First-principles data

OH-terminated amorphous SiO₂ (4.1 OH nm⁻²), band of the Si-O stretch of OH bonded to Si (mixed with the motion of the slab's own bonds; the higher in wavenumber of 2 such; 2 modes per cell) at the reacting site after the step O-H* + Hf(NEtMe)4 → O-Hf(NEtMe)3* + HNEtMe, 1.5 nm² cell by rev-vdW-DF2 (remark: one small patch, and a learned potential made the glass; the product may have lower forms) → avg. bond length (stretching bonds) 1.620 Å
slab model of the antipolar orthorhombic Pbca ZrO₂ (100) surface (free-standing, 6 cation layers), indexed on a 10.1 × 5.3 × 5.1 Å cell, with 4 H2O taken up on each face per 27 Å² cell by one-shot HSE06 on r²SCAN+rVV10 orbitals and geometries (remark: not checked against measurements; some molecules are loosely bound and turn easily; sensitive to the arrangement of H) → ionization energy shift with respect to the bare film (referenced to the bulk band edge, average of both faces) 0.17 eV
reaction Ni(acac)2* → Ni(CH3C(O)CC(CH3)O)(acac)* + H* on Al/Ni-terminated NiAl(110) precovered with 12.2 Al per nm², 1.64 nm² cell, acac: acetylacetonate by harmonic transition-state theory on optB88-vdW//rev-vdW-DF2 (remark: the same calculation in rev-vdW-DF2 missed its lab check on clean surfaces' barriers; an adsorbed state may be short-lived; may be too fast, as any rise to the separated fragments isn't counted) → log10(k1/s⁻¹), forward step, T = 200 °C 0.5, log10(k1/s⁻¹), forward step, T = 300 °C 2.7, log10(k1/s⁻¹), forward step, T = 400 °C 4.3
the reaction Cu(Me-amd)* → Cu* + Me-amd* on Al-terminated θ-CuAl2(001), Me-amd: N,N'-dimethylacetamidinate by harmonic transition-state theory on rev-vdW-DF2 (remark: this method missed its lab check on barriers; the surface itself rearranges; no saddle, as the path falls straight to the products) → log10 of the reverse rate constant in s⁻¹ at 300 °C, per site at unit coverages 6.5
chlorine incorporated in place of oxygen in the amorphous InGaZnO₄ network, at an O site originally bonded to Ga at 1.93 Å, Zn at 1.95 Å, Ga at 1.97 Å, Fermi level at the conduction band minimum, against ½Cl2 and ½O2 by HSE06 (relaxed in HSE06) (remark: a learned potential made the glass; not checked against measurements; one site in one model) → E_f (q = +1) 0.91 eV
amorphous indium gallium oxide with an atomic In:Ga ratio of 2:1, O atom (bonded to 3 Ga at 1.86 to 1.95 Å), defect-free, quenched sample 1 by HSE06 on r²SCAN geometries (remark: such values missed their lab check; a learned potential made the glass) → ¹⁷O QCC (C_Q) 5.49 MHz
the aqueous cleavage of the Si-Si bond of Si(OH)3-SiH3 (a cluster model of silicon) by HO2⁻ (keeping its O-O bond), 3 further explicit waters, etchant at 1 mol/L, associative path by ωB97M-V/SMD//B3LYP-D4 (remark: this method missed its lab check) → Gibbs free energy of the product complex relative to the separated reactants at 25 °C -99.8 kJ/mol
electron-impact ion-pair formation of Nb⁺ and Cl⁻ from gas-phase NbCl by ωB97M-V//ωB97X-D3(BJ) (remark: not checked against measurements; an atom's spin-orbit lowering may be too small) → thermodynamic threshold (T = 0 K) 7.53 eV
tungsten substituting for gallium together with added hydrogen near the amorphous Al₂O₃/amorphous InGa₃Zn₂O₈ interface, 0.6 Å into the amorphous InGa3Zn2O8 from interface 1 by TASK (remark: one site in one model; a metastable level in HSE06; the glass itself may hold the carrier; the same calculation in HSE06 missed its lab check) → E(+2/+1) − EV, with EV of amorphous InGa₃Zn₂O₈ 2.69 eV
polar orthorhombic (Pca21) ZrO2 with Sn on 12.5% of the cation sites, stress-free, one quasi-random Zr28Sn4O64 cell, single domain, axis 1 the long one and 3 along the polarization as counted from fluorite by HSE06 hybrid DFT (remark: not checked against measurements) → piezoelectric coefficient d33 -4.1 pm/V, piezoelectric coefficient d31 -15.8 pm/V, piezoelectric coefficient d32 -1.6 pm/V, piezoelectric coefficient d15 -9.6 pm/V, piezoelectric coefficient d24 5.6 pm/V, film piezoelectric modulus d33,f under substrate clamping, along c -6.20 pm/V
electron-impact dissociative attachment of CClI₃ gas forming CClI₂ and I⁻ by ωB97M-V//ωB97X-D3(BJ) (remark: not checked against measurements) → thermodynamic threshold (T = 0 K) -1.38 eV
gaseous HiPr-fmd, name: N,N'-diisopropylformamidine by ωB97M-V//ωB97X-D3(BJ) → N 2p AO contribution to the ionized MO (vertical ionization) 80 %, C 2p AO contribution to the ionized MO (vertical ionization) 14 %, RMS radius of the orbital vacated by vertical ionization 1.9 Å
reaction tmm* → CH2C(CH)CH2* + H* on Si-terminated tetragonal MoSi2(112), tmm: trimethylenemethane by harmonic transition-state theory on optB88-vdW//rev-vdW-DF2 (remark: the same calculation in rev-vdW-DF2 missed its lab check on barriers) → log10(k1/s⁻¹), forward step, T = 200 °C 0.1, log10(k1/s⁻¹), forward step, T = 300 °C 2.3, log10(k1/s⁻¹), forward step, T = 400 °C 3.9, log10 of the reverse rate constant in s⁻¹ at 300 °C, per site at unit coverages 3.4
ZnO [P63mc], F on O's site at the I2 stacking fault on (0001), charge +1 by PBEsol on r²SCAN geometries (remark: not checked against measurements) → dopant segregation energy at the site closest to the fault plane, taken from the side of the polar fault with the lower dopant energy, negative values meaning segregation is favored 0.070 eV, dopant segregation energy at the most favorable site near the fault, taken from the side of the polar fault with the lower dopant energy, negative values meaning segregation is favored 0.008 eV
gas-phase electron-impact dissociative ionization SiFBr₂ + e⁻ → F⁺ + SiBr₂ + 2e⁻ by ωB97M-V//ωB97X-D3(BJ) (remark: not checked against measurements) → thermodynamic threshold (T = 0 K) 21.93 eV
the gas-phase dissociative ionization e⁻ + HfF4(PMe3) → HfF4 + PMe3⁺ + 2 e⁻ by r²SCAN-D4//ωB97X-D3(BJ) (remark: not checked against measurements) → thermodynamic threshold (T = 0 K) 8.44 eV
Si dangling bond back-bonded to three C atoms near the interface of SiO₂ on the polar (0001) and (000-1) faces of 4H-SiC, 0.8 Å into the 4H-SiC from interface 1, the Si face, (0001), of 4H-SiC against SiO2 by r2SCAN meta-GGA (remark: one site in one model; the same calculation in HSE06 failed its lab check) → Fermi level above the 4H-SiC VBM at which charge states +1 and 0 have equal formation energy 1.26 eV
gaseous MoCp(NO)⁻, quartet, anion of: (cyclopentadienyl)(nitrosyl)molybdenum by ωB97X-D3(BJ) → charge on the Mo atom from Hirshfeld population analysis (HPA) 0.14 e, Hirshfeld (stockholder) charge of coordinated cyclopentadienyl -0.49 e, Hirshfeld charge on the nitrosyl ligand -0.66 e, Hirshfeld spin population on the Mo atom 2.90, Hirshfeld spin density on the cyclopentadienyl ligand 0.33, Hirshfeld spin population on the nitrosyl ligand -0.22
Mg substituting for Hf at the 180° domain wall on (010) in ferroelectric orthorhombic (Pca2_1) Hf₀.₅Zr₀.₅O₂, with the tetragonal pattern reversed and the polar layers in register, which is locally Pbca, cations ordered in planes that alternate along c, charge -2, defect at (0, 0, 0) of the non-polar parent's cell, one defect per 53 Å² of wall, wall moving with oxygen crossing the cation plane by HSE06 on r²SCAN+rVV10 geometries (remark: not checked against measurements; uncorrected for its images' field, which can attract the wall) → barrier to the wall stepping through the defect in the more favourable direction 0.995 eV, Eb (wall step through the defect, harder direction) 1.036 eV, maximum cumulative energy rise as the domain wall passes the defect, easier direction 1.002 eV, overall activation energy for the domain wall to cross the defect, harder direction 1.036 eV
β-trisilicon tetranitride [#176], Cᵢ center, net spin 1 μB at charge -1 and 0 μB at charge -2, in a metastable form at charge -2 by DD-r²SCAN (remark: one vibration describes it poorly; such values missed their lab check) → Huang–Rhys S of the final charge state -1 after a vertical transition at the geometry of charge state -2 41, effective vibrational quantum ħΩ at charge -1 along the generalized coordinate Q between charge states -1 and -2 42 meV, Huang–Rhys S of the final charge state -2 after a vertical transition at the geometry of charge state -1 30, effective vibrational quantum ħΩ at charge -2 along the generalized coordinate Q between charge states -1 and -2 31 meV, emission linewidth at 0 K for electron capture by the -1 charge state 0.44 eV, free-to-bound emission linewidth at 0 K (hole capture in charge state -2) 0.56 eV
an O vacancy near the interface of amorphous HfO2 on amorphous InGa3Zn2O8, 2.0 Å into the amorphous HfO2 from interface 2, at a site bonded to 3 Hf by TASK (remark: one site in one model; one charge is only metastable; a charge may be bound only by the small cell; the same calculation in HSE06 missed its lab check) → E(+1/0) − EV, with EV of amorphous InGa₃Zn₂O₈ 3.52 eV
Ti on an outer site of S in free-standing monolayer TiS3 by HSE06 hybrid DFT (remark: not checked against measurements) → formation energy when neutral (from hcp Ti and α-S) -0.65 eV, energy of formation when neutral, titanium-rich environment -2.14 eV, energy of formation when neutral, sulfur-rich environment 3.83 eV
Zn(Me-amd) adsorbed on Ni(111), Me-amd: N,N'-dimethylacetamidinate by r²SCAN+rVV10//rev-vdW-DF2 (remark: the same calculation in rev-vdW-DF2 missed its lab check; some starts fell apart, so it may be short-lived) → formation energy referenced to solid Zn and gas-phase CH₄, NH₃ and H₂ 3.70 eV
R-type WS₂ homobilayer with AbA AbA stacking, under a vertical pressure of 1 GPa, sites lettered from the bottom, anions in capitals by DFT-LDA (remark: not checked against measurements) → total energy (enthalpy under pressure) referenced to AbA BcB stacking 100.60 meV per unit cell, perpendicular distance between facing atomic planes of neighbouring layers 3.501 Å